Calculated properties

- tetragonal SnPt₂Rh (P4/mmm): MVS electronic density of states near the Fermi level (within about 0.2 eV) 0.770 states/eV per atom, average Fermi velocity 2.993 10⁵ m/s
- orthorhombic Hf₂O (Pnnm): optB86b-vdW electronic density of states near the Fermi level (within about 0.2 eV) 0.311 states/eV per atom
- Mg2GaSi (Amm2): r²SCAN+SOC electronic density of states near the Fermi level (within about 0.2 eV) 0.164 states/eV per atom, average Fermi velocity 9.941 10⁵ m/s
- Pt3Ni2Cu (P4/mmm): PBEsol+SOC electronic density of states near the Fermi level (within about 0.2 eV) 1.360 states/eV per atom, maximum site-projected spin moment 0.580 μB, largest magnitude of the atomic orbital moment μ_L 0.067 μB
- Ti3TaNi2 (Fmm2): LDA electronic density of states near the Fermi level (within about 0.2 eV) 1.145 states/eV per atom
- tetragonal Zn₂Ni₆N (P4/mmm): LDA electronic density of states near the Fermi level (within about 0.2 eV) 0.724 states/eV per atom
- tetragonal Sc₂SbTe (P4/mmm): rSCAN electronic density of states near the Fermi level (within about 0.2 eV) 0.494 states/eV per atom, average Fermi velocity 5.388 10⁵ m/s
- tetragonal Gd₂AsN (P4/mmm): HSE06 electronic density of states near the Fermi level (within about 0.2 eV) 0.032 states/eV per atom, spin polarisation of the electronic states near the Fermi level 89.28 %, maximum site-projected spin moment 7.047 μB
- TiNbMoCu (F-43m): LDA electronic density of states near the Fermi level (within about 0.2 eV) 1.004 states/eV per atom, average Fermi velocity 3.379 10⁵ m/s
- monoclinic Zr₂SSeTe₂ (Pm): HSE06+D3(BJ) electronic density of states near the Fermi level (within about 0.2 eV) 0.093 states/eV per atom
- hexagonal NbTa₂B₆ (P6/mmm): PBEsol electronic density of states near the Fermi level (within about 0.2 eV) 0.316 states/eV per atom, shear modulus (VRH average) 218.6 GPa, VRH Young's modulus 532.2 GPa, c11 626.3 GPa, c12 134.3 GPa, c13 208.7 GPa
- hexagonal InWTaC (P6̄m2): r2SCAN electronic density of states near the Fermi level (within about 0.2 eV) 0.425 states/eV per atom
- tetragonal Ir₇Ag (P4/mmm), -1% biaxial strain in the (110) plane: PBEsol electronic density of states near the Fermi level (within about 0.2 eV) 0.845 states/eV per atom, energy difference ΔE with respect to the unstrained lattice 4.978 meV atom⁻¹, average in-plane stress (tensile positive) -5.707 GPa
- CrPt5 (P4/mmm): r2SCAN electronic density of states near the Fermi level (within about 0.2 eV) 1.162 states/eV per atom, spin polarisation of the electronic states near the Fermi level 36.02 %, maximum site-projected spin moment 2.941 μB
- hexagonal CuLaSi (P6₃/mmc), -1.5% uniaxial strain along [11-20]: r2SCAN electronic density of states near the Fermi level (within about 0.2 eV) 0.456 states/eV per atom, energy difference ΔE with respect to the unstrained lattice 2.162 meV atom⁻¹, uniaxial stress σ (positive in tension) -1.967 GPa
- tetragonal ZnAu₃Ag₂ (P4/mmm): HISS+SOC electronic density of states near the Fermi level (within about 0.2 eV) 0.215 states/eV per atom
- tetragonal PdHf₂Mg₂ (I4/mmm): optB88-vdW electronic density of states near the Fermi level (within about 0.2 eV) 0.973 states/eV per atom
- orthorhombic RhSrO₃ (Imma): PBEsol electronic density of states near the Fermi level (within about 0.2 eV) 0.726 states/eV per atom, spin polarisation of the electronic states near the Fermi level -28.87 %, maximum site-projected spin moment 0.449 μB
- tetragonal SnScMg₂ (P4/mmm), -1.2% biaxial strain in the (001) plane: r2SCAN electronic density of states near the Fermi level (within about 0.2 eV) 0.344 states/eV per atom, average Fermi velocity 6.896 10⁵ m/s, energy difference ΔE with respect to the unstrained lattice 2.969 meV atom⁻¹, average in-plane stress (tensile positive) -1.890 GPa
- LuCuNO (P4/mmm): WC electronic density of states near the Fermi level (within about 0.2 eV) 0.528 states/eV per atom, average Fermi velocity 3.528 10⁵ m/s
- tetragonal Ga₃Rh₂Ni (P4/mmm): r2SCAN electronic density of states near the Fermi level (within about 0.2 eV) 0.456 states/eV per atom, Drude plasma energy ħω_p averaged over directions 4.921 eV, in-plane Drude plasma frequency 5.250 eV, c-axis unscreened plasma energy 4.185 eV, mean ρ_0 × λ over crystal directions 12.79 10⁻¹⁶ Ω m², (ρλ)_ab 11.64 10⁻¹⁶ Ω m²
- TiSnTaSe6 (P3m1): HSE06+D3(BJ) electronic density of states near the Fermi level (within about 0.2 eV) 0.247 states/eV per atom, shear modulus (VRH average) 32.78 GPa, VRH Young's modulus 80.30 GPa, c11 142.2 GPa, c12 33.91 GPa, c13 16.07 GPa
- tetragonal Al₂ZnAgY (I4mm), on the lattice of YCuZnAl2: HSE06 electronic density of states near the Fermi level (within about 0.2 eV) 0.313 states/eV per atom
- Mo4CoP (I422): optB88-vdW electronic density of states near the Fermi level (within about 0.2 eV) 0.993 states/eV per atom